Simulation summary

An In atom (neighbours O at 2.14, 2.15, 2.18, 2.22 and 2.48 Å; nearest metal Zn at 2.90 Å; 5.97 Å from the defect) at an O vacancy holding one H (charge 0; as H on metal; the missing O was bonded to 3 In and 1 Zn; nearest metals Zn at 1.6 Å, In at 2.1 Å, In at 2.2 Å, In at 3.6 Å and In at 3.6 Å) in amorphous InGaZnO_x (In/Ga/Zn molar ratio 4/1/1) was studied in DFT-r2SCAN (remark: not checked against measurements; a learned potential made the glass; this method's Ga and In couplings were 30 to 70% too small in two measured radicals; the isotropic part lacks core polarization; this form is never the stable one in HSE06), where its A_iso(¹¹⁵In) equals 476 MHz, its ¹¹⁵In HFCC (smallest-magnitude principal component) equals 442 MHz, its principal ¹¹⁵In hyperfine coupling constant of intermediate magnitude equals 443 MHz and its A_max(¹¹⁵In) (hyperfine principal value of largest magnitude) equals 542 MHz. Within HSE06 on r2SCAN geometries, an In atom (neighbours O at 2.08, 2.10, 2.17, 2.17 and 2.25 Å; nearest metal In at 2.98 Å; 2.09 Å from the defect) at an O vacancy (charge +1; the missing O was bonded to 2 In and 1 Ga; nearest metals In at 1.9 Å, In at 2.1 Å, Ga at 2.3 Å, In at 3.3 Å and In at 3.7 Å) in amorphous InGaZnO_x (In/Ga/Zn molar ratio 3/1/2) (remark: not checked against measurements; a learned potential made the glass; it may ionize in a larger cell; this method's Ga and In couplings were 30 to 70% too small in two measured radicals; the isotropic part lacks core polarization; this form is never the stable one in HSE06) is found to have an A_iso(¹¹⁵In) of 1043 MHz, a ¹¹⁵In HFCC (smallest-magnitude principal component) of 991 MHz, a principal ¹¹⁵In hyperfine coupling constant of intermediate magnitude of 994 MHz and an A_max(¹¹⁵In) (hyperfine principal value of largest magnitude) of 1144 MHz. An In atom (neighbours O at 2.05, 2.14, 2.17, 2.23 and 2.42 Å; H at 2.12 Å; nearest metal Zn at 3.03 Å; 2.12 Å from the defect) at an O vacancy holding two H (charge +1; as two H on metals; the missing O was bonded to 2 In and 1 Zn; nearest metals Zn at 1.8 Å, In at 2.1 Å, In at 2.2 Å, In at 3.2 Å and In at 3.4 Å) in amorphous oxide of In and Zn in the atomic ratio 1:1 was studied in DFT-r2SCAN (remark: a learned potential made the glass; the structure isn't a minimum in HSE06; this method's Ga and In couplings were 30 to 70% too small in two measured radicals; the isotropic part lacks core polarization; this form is never the stable one in HSE06), where its A_iso(¹¹⁵In) equals -55.6 MHz, its ¹¹⁵In HFCC (smallest-magnitude principal component) equals -52.9 MHz, its principal ¹¹⁵In hyperfine coupling constant of intermediate magnitude equals -55.7 MHz and its A_max(¹¹⁵In) (hyperfine principal value of largest magnitude) equals -58.1 MHz. An In atom (neighbours O at 2.12, 2.16, 2.18, 2.19, 2.19 and 2.51 Å; nearest metal Zn at 2.99 Å; 3.95 Å from the defect) at an O vacancy holding one H (charge 0; as H on metal; the missing O was bonded to 2 In and 1 Ga; nearest metals Ga at 1.6 Å, In at 1.8 Å, In at 3.2 Å, Ga at 3.2 Å and Zn at 3.5 Å) in amorphous In-Ga-Zn oxide (In:Ga:Zn = 2:1:2) was studied in DFT-r2SCAN (remark: not checked against measurements; a learned potential made the glass; this method's Ga and In couplings were 30 to 70% too small in two measured radicals; the isotropic part lacks core polarization; this form is never the stable one in HSE06), where its A_iso(¹¹⁵In) equals -35.1 MHz, its ¹¹⁵In HFCC (smallest-magnitude principal component) equals -34.3 MHz, its principal ¹¹⁵In hyperfine coupling constant of intermediate magnitude equals -34.6 MHz and its A_max(¹¹⁵In) (hyperfine principal value of largest magnitude) equals -36.3 MHz. Within DFT-r2SCAN, an In atom (neighbours O at 2.01, 2.11, 2.20, 2.22 and 2.30 Å; nearest metal Ga at 3.13 Å; 4.67 Å from the defect) at an O vacancy (charge +1; the missing O was bonded to 1 In, 1 Ga and 1 Zn; nearest metals Ga at 1.9 Å, Zn at 2.3 Å, In at 2.5 Å, Zn at 3.2 Å and In at 3.4 Å) in am-InGaZnO4 (remark: not checked against measurements; a learned potential made the glass; it may ionize in a larger cell; this method's Ga and In couplings were 30 to 70% too small in two measured radicals; the isotropic part lacks core polarization; this form is never the stable one in HSE06) is found to have an A_iso(¹¹⁵In) of 177 MHz, a ¹¹⁵In HFCC (smallest-magnitude principal component) of 173 MHz, a principal ¹¹⁵In hyperfine coupling constant of intermediate magnitude of 173 MHz and an A_max(¹¹⁵In) (hyperfine principal value of largest magnitude) of 184 MHz. Within LAK on r2SCAN geometries, an In atom (neighbours O at 2.05, 2.08, 2.11, 2.20 and 2.22 Å; H at 2.18 Å; nearest metal Ga at 3.23 Å; 2.18 Å from the defect) at interstitial H (charge 0; as H on metal; nearest metals In at 2.0 Å, In at 2.2 Å, Ga at 2.3 Å, In at 2.5 Å and In at 3.3 Å) in amorphous InGaZnO_x (In/Ga/Zn molar ratio 4/2/3) (remark: a learned potential made the glass; the isotropic part lacks core polarization; this form is never the stable one in HSE06) is found to have an A_iso(¹¹⁵In) of -156 MHz, a ¹¹⁵In HFCC (smallest-magnitude principal component) of -151 MHz, a principal ¹¹⁵In hyperfine coupling constant of intermediate magnitude of -154 MHz and an A_max(¹¹⁵In) (hyperfine principal value of largest magnitude) of -163 MHz. An In atom (neighbours O at 2.10, 2.11, 2.16, 2.17 and 2.21 Å; nearest metal Zn at 3.37 Å; 5.11 Å from the defect) at an O vacancy (charge +1; the missing O was bonded to 3 In; nearest metals In at 2.1 Å, In at 2.2 Å, In at 2.3 Å, Ga at 3.0 Å and Ga at 3.4 Å) in amorphous InGaZnO_x (In/Ga/Zn molar ratio 3/2/1) was studied in LAK on r2SCAN geometries (remark: not checked against measurements; a learned potential made the glass; it may ionize in a larger cell; the isotropic part lacks core polarization; this form is never the stable one in HSE06), where its A_iso(¹¹⁵In) equals 88.0 MHz, its ¹¹⁵In HFCC (smallest-magnitude principal component) equals 86.0 MHz, its principal ¹¹⁵In hyperfine coupling constant of intermediate magnitude equals 86.0 MHz and its A_max(¹¹⁵In) (hyperfine principal value of largest magnitude) equals 92.0 MHz. An In atom (neighbours O at 2.07, 2.14, 2.14, 2.21 and 2.27 Å; nearest metal Ga at 2.98 Å; 2.26 Å from the defect) at an O vacancy (charge +1; the missing O was bonded to 3 In and 1 Zn; nearest metals In at 2.1 Å, In at 2.3 Å, Zn at 2.6 Å, In at 2.7 Å and Zn at 2.9 Å) in amorphous InGaZnO_x (In/Ga/Zn molar ratio 3/1/1) was studied in HSE06 on r2SCAN geometries (remark: not checked against measurements; a learned potential made the glass; it may ionize in a larger cell; this method's Ga and In couplings were 30 to 70% too small in two measured radicals; the isotropic part lacks core polarization; this form is never the stable one in HSE06), where its A_iso(¹¹⁵In) equals 1149 MHz, its ¹¹⁵In HFCC (smallest-magnitude principal component) equals 1125 MHz, its principal ¹¹⁵In hyperfine coupling constant of intermediate magnitude equals 1127 MHz and its A_max(¹¹⁵In) (hyperfine principal value of largest magnitude) equals 1196 MHz. An In atom (neighbours O at 2.10, 2.11, 2.21, 2.25 and 2.35 Å; nearest metal Zn at 3.09 Å; 2.03 Å from the defect) at an O vacancy holding one H (charge 0; as H on metal; the missing O was bonded to 3 In; nearest metals In at 2.0 Å, In at 2.0 Å, In at 2.7 Å, In at 3.4 Å and In at 3.5 Å) in amorphous oxide of In and Zn in the atomic ratio 2:1 was studied in HSE06 on r2SCAN geometries (remark: not checked against measurements; a learned potential made the glass; it may ionize in a larger cell; this method's Ga and In couplings were 30 to 70% too small in two measured radicals; the isotropic part lacks core polarization; this form is never the stable one in HSE06), where its A_iso(¹¹⁵In) equals 750 MHz, its ¹¹⁵In HFCC (smallest-magnitude principal component) equals 719 MHz, its principal ¹¹⁵In hyperfine coupling constant of intermediate magnitude equals 722 MHz and its A_max(¹¹⁵In) (hyperfine principal value of largest magnitude) equals 809 MHz. An In atom (neighbours O at 2.06, 2.09, 2.13, 2.23 and 2.26 Å; nearest metal Ga at 3.04 Å; 2.41 Å from the defect) at an O vacancy (charge +1; the missing O was bonded to 3 In and 1 Zn; nearest metals In at 1.9 Å, Zn at 2.2 Å, In at 2.3 Å, In at 2.4 Å and Ga at 3.3 Å) in amorphous InGaZnO_x (In/Ga/Zn molar ratio 2/1/1) was studied in DFT-r2SCAN (remark: not checked against measurements; a learned potential made the glass; this method's Ga and In couplings were 30 to 70% too small in two measured radicals; the isotropic part lacks core polarization; this form is never the stable one in HSE06), where its A_iso(¹¹⁵In) equals 531 MHz, its ¹¹⁵In HFCC (smallest-magnitude principal component) equals 504 MHz, its principal ¹¹⁵In hyperfine coupling constant of intermediate magnitude equals 507 MHz and its A_max(¹¹⁵In) (hyperfine principal value of largest magnitude) equals 584 MHz. Within LAK on r2SCAN geometries, an In atom (neighbours O at 2.05, 2.12, 2.13, 2.14 and 2.20 Å; nearest metal In at 3.12 Å; 2.82 Å from the defect) at an O vacancy (charge +1; the missing O was bonded to 3 In; nearest metals In at 2.1 Å, In at 2.3 Å, In at 2.4 Å, In at 2.8 Å and Ga at 3.7 Å) in amorphous oxide of In and Ga in the atomic ratio 3:1 (remark: not checked against measurements; a learned potential made the glass; it may ionize in a larger cell; the isotropic part lacks core polarization; this form is never the stable one in HSE06) is found to have an A_iso(¹¹⁵In) of 122 MHz, a ¹¹⁵In HFCC (smallest-magnitude principal component) of 119 MHz, a principal ¹¹⁵In hyperfine coupling constant of intermediate magnitude of 121 MHz and an A_max(¹¹⁵In) (hyperfine principal value of largest magnitude) of 127 MHz. Within HSE06 on r2SCAN geometries, an In atom (neighbours O at 2.07, 2.10, 2.13, 2.19, 2.20 and 2.30 Å; nearest metal In at 3.17 Å; 2.67 Å from the defect) at interstitial H (charge 0; as H on metal; nearest metals Ga at 1.9 Å, Ga at 2.5 Å, In at 2.7 Å, Ga at 2.7 Å and In at 2.7 Å) in amorphous oxide of In and Ga in the atomic ratio 1:1 (remark: a learned potential made the glass; this method's Ga and In couplings were 30 to 70% too small in two measured radicals; the isotropic part lacks core polarization; this form is never the stable one in HSE06) is found to have an A_iso(¹¹⁵In) of -54.1 MHz, a ¹¹⁵In HFCC (smallest-magnitude principal component) of -53.4 MHz, a principal ¹¹⁵In hyperfine coupling constant of intermediate magnitude of -54.2 MHz and an A_max(¹¹⁵In) (hyperfine principal value of largest magnitude) of -54.8 MHz. Within HSE06 on r2SCAN geometries, an In atom (neighbours O at 2.07, 2.15, 2.19, 2.20, 2.32 and 2.45 Å; nearest metal Ga at 3.00 Å; 4.17 Å from the defect) at an O vacancy (charge +1; the missing O was bonded to 1 In and 3 Ga; nearest metals Ga at 2.1 Å, In at 2.1 Å, Ga at 2.2 Å, Ga at 2.4 Å and Ga at 3.2 Å) in amorphous In-Ga oxide (In:Ga = 1:2) (remark: not checked against measurements; a learned potential made the glass; it may ionize in a larger cell; this method's Ga and In couplings were 30 to 70% too small in two measured radicals; the isotropic part lacks core polarization; this form is never the stable one in HSE06) is found to have an A_iso(¹¹⁵In) of 76.5 MHz, a ¹¹⁵In HFCC (smallest-magnitude principal component) of 74.8 MHz, a principal ¹¹⁵In hyperfine coupling constant of intermediate magnitude of 75.0 MHz and an A_max(¹¹⁵In) (hyperfine principal value of largest magnitude) of 79.7 MHz. An In atom (neighbours O at 2.03, 2.07, 2.09, 2.21 and 2.28 Å; nearest metal Zn at 2.93 Å; 2.31 Å from the defect) at an O vacancy (charge +1; the missing O was bonded to 1 In and 2 Ga; nearest metals Ga at 1.8 Å, Ga at 2.0 Å, In at 2.3 Å, Ga at 3.4 Å and Zn at 3.6 Å) in amorphous InGaZnO_x (In/Ga/Zn molar ratio 2/3/1) was studied in DFT-r2SCAN (remark: not checked against measurements; a learned potential made the glass; this method's Ga and In couplings were 30 to 70% too small in two measured radicals; the isotropic part lacks core polarization; this form is never the stable one in HSE06), where its A_iso(¹¹⁵In) equals 123 MHz, its ¹¹⁵In HFCC (smallest-magnitude principal component) equals 118 MHz, its principal ¹¹⁵In hyperfine coupling constant of intermediate magnitude equals 118 MHz and its A_max(¹¹⁵In) (hyperfine principal value of largest magnitude) equals 134 MHz. Within LAK on r2SCAN geometries, an In atom (neighbours O at 2.04, 2.07, 2.16, 2.19 and 2.28 Å; nearest metal In at 3.07 Å; 2.52 Å from the defect) at an O vacancy (charge +1; the missing O was bonded to 2 In and 2 Ga; nearest metals Ga at 1.8 Å, In at 2.5 Å, Ga at 2.6 Å, In at 2.8 Å and Ga at 3.4 Å) in amorphous oxide of In and Ga in the atomic ratio 2:1 (remark: not checked against measurements; a learned potential made the glass; it may ionize in a larger cell; the isotropic part lacks core polarization; this form is never the stable one in HSE06) is found to have an A_iso(¹¹⁵In) of 152 MHz, a ¹¹⁵In HFCC (smallest-magnitude principal component) of 138 MHz, a principal ¹¹⁵In hyperfine coupling constant of intermediate magnitude of 141 MHz and an A_max(¹¹⁵In) (hyperfine principal value of largest magnitude) of 178 MHz. Within DFT-r2SCAN, an In atom (neighbours O at 2.10, 2.13, 2.15, 2.17 and 2.20 Å; nearest metal In at 3.09 Å; 4.79 Å from the defect) at an O vacancy (charge +1; the missing O was bonded to 1 In and 3 Zn; nearest metals In at 1.6 Å, Zn at 2.0 Å, Zn at 2.2 Å, Zn at 2.6 Å and Zn at 3.0 Å) in amorphous InGaZnO_x (In/Ga/Zn molar ratio 5/1/6) (remark: not checked against measurements; a learned potential made the glass; this method's Ga and In couplings were 30 to 70% too small in two measured radicals; the isotropic part lacks core polarization; this form is never the stable one in HSE06) is found to have an A_iso(¹¹⁵In) of 51.4 MHz, a ¹¹⁵In HFCC (smallest-magnitude principal component) of 49.0 MHz, a principal ¹¹⁵In hyperfine coupling constant of intermediate magnitude of 49.6 MHz and an A_max(¹¹⁵In) (hyperfine principal value of largest magnitude) of 55.5 MHz. Within LAK on r2SCAN geometries, an In atom (neighbours O at 2.15, 2.16, 2.17 and 2.17 Å; nearest metal In at 3.24 Å; 1.95 Å from the defect) with the most spin in its sphere at an O vacancy (charge +1; the missing O was bonded to 3 In; nearest metals In at 2.0 Å, In at 2.2 Å, In at 2.3 Å, In at 3.1 Å and In at 3.6 Å) in amorphous In-Ga-Zn oxide (In:Ga:Zn = 10:1:1) (remark: not checked against measurements; a learned potential made the glass; it may ionize in a larger cell; the isotropic part lacks core polarization; this form is never the stable one in HSE06) is found to have an A_iso(¹¹⁵In) of 2506 MHz, a ¹¹⁵In HFCC (smallest-magnitude principal component) of 2427 MHz, a principal ¹¹⁵In hyperfine coupling constant of intermediate magnitude of 2432 MHz and an A_max(¹¹⁵In) (hyperfine principal value of largest magnitude) of 2659 MHz. An In atom (neighbours O at 2.04, 2.10, 2.10, 2.25 and 2.37 Å; nearest metal Ga at 2.97 Å; 2.33 Å from the defect) at an O vacancy (charge +1; the missing O was bonded to 1 In and 2 Ga; nearest metals Ga at 1.8 Å, Ga at 1.8 Å, In at 2.3 Å, Zn at 3.1 Å and Ga at 3.4 Å) in amorphous InGaZnO_x (In/Ga/Zn molar ratio 1/1/2) was studied in HSE06 on r2SCAN geometries (remark: not checked against measurements; a learned potential made the glass; this method's Ga and In couplings were 30 to 70% too small in two measured radicals; the isotropic part lacks core polarization; this form is never the stable one in HSE06), where its A_iso(¹¹⁵In) equals -8.8 MHz, its ¹¹⁵In HFCC (smallest-magnitude principal component) equals 8.1 MHz, its principal ¹¹⁵In hyperfine coupling constant of intermediate magnitude equals -16.3 MHz and its A_max(¹¹⁵In) (hyperfine principal value of largest magnitude) equals -18.2 MHz. Within LAK on r2SCAN geometries, an In atom (neighbours O at 2.06, 2.07, 2.14, 2.16 and 2.34 Å; nearest metal In at 3.34 Å; 3.65 Å from the defect) at an O vacancy holding one H (charge 0; as H on metal; the missing O was bonded to 2 Ga and 1 Zn; nearest metals Ga at 1.7 Å, Zn at 1.9 Å, Ga at 1.9 Å, Ga at 2.9 Å and Zn at 3.5 Å) in amorphous InGaZnO_x (In/Ga/Zn molar ratio 1/3/2) (remark: not checked against measurements; a learned potential made the glass; the isotropic part lacks core polarization; this form is never the stable one in HSE06) is found to have an A_iso(¹¹⁵In) of 38.7 MHz, a ¹¹⁵In HFCC (smallest-magnitude principal component) of 37.3 MHz, a principal ¹¹⁵In hyperfine coupling constant of intermediate magnitude of 37.7 MHz and an A_max(¹¹⁵In) (hyperfine principal value of largest magnitude) of 40.9 MHz. An In atom (neighbours O at 2.09, 2.14, 2.17, 2.18, 2.20 and 2.27 Å; nearest metal Zn at 3.03 Å; 4.89 Å from the defect) at an O vacancy (charge +1; the missing O was bonded to 1 In, 1 Ga and 1 Zn; nearest metals In at 1.9 Å, Zn at 2.0 Å, Ga at 2.7 Å, Zn at 3.4 Å and Ga at 3.5 Å) in amorphous InGaZnO_x (In/Ga/Zn molar ratio 1/2/1) was studied in HSE06 on r2SCAN geometries (remark: not checked against measurements; a learned potential made the glass; it may ionize in a larger cell; this method's Ga and In couplings were 30 to 70% too small in two measured radicals; the isotropic part lacks core polarization; this form is never the stable one in HSE06), where its A_iso(¹¹⁵In) equals 88.0 MHz, its ¹¹⁵In HFCC (smallest-magnitude principal component) equals 86.0 MHz, its principal ¹¹⁵In hyperfine coupling constant of intermediate magnitude equals 86.0 MHz and its A_max(¹¹⁵In) (hyperfine principal value of largest magnitude) equals 93.0 MHz. Within LAK on r2SCAN geometries, an In atom (neighbours O at 2.05, 2.12, 2.14, 2.27 and 2.49 Å; nearest metal In at 3.16 Å; 4.11 Å from the defect) at interstitial H (charge 0; as H on metal; nearest metals Zn at 1.7 Å, Zn at 1.8 Å, In at 2.3 Å, In at 2.7 Å and Zn at 3.5 Å) in amorphous In-Zn oxide (In:Zn = 1:2) (remark: a learned potential made the glass; the isotropic part lacks core polarization; this form is never the stable one in HSE06) is found to have an A_iso(¹¹⁵In) of 36.5 MHz, a ¹¹⁵In HFCC (smallest-magnitude principal component) of 34.0 MHz, a principal ¹¹⁵In hyperfine coupling constant of intermediate magnitude of 34.3 MHz and an A_max(¹¹⁵In) (hyperfine principal value of largest magnitude) of 41.2 MHz. An In atom (neighbours O at 2.08, 2.15, 2.18, 2.22, 2.31 and 2.37 Å; nearest metal Zn at 3.01 Å; 2.67 Å from the defect) at interstitial H (charge 0; as H on metal; nearest metals Zn at 1.7 Å, In at 2.7 Å, In at 2.9 Å, Zn at 2.9 Å and In at 3.5 Å) in amorphous In-Ga-Zn oxide (In:Ga:Zn = 5:1:3) was studied in LAK on r2SCAN geometries (remark: a learned potential made the glass; the structure isn't a minimum in HSE06; the isotropic part lacks core polarization; this form is never the stable one in HSE06), where its A_iso(¹¹⁵In) equals -76.9 MHz, its ¹¹⁵In HFCC (smallest-magnitude principal component) equals -74.6 MHz, its principal ¹¹⁵In hyperfine coupling constant of intermediate magnitude equals -77.3 MHz and its A_max(¹¹⁵In) (hyperfine principal value of largest magnitude) equals -79.0 MHz.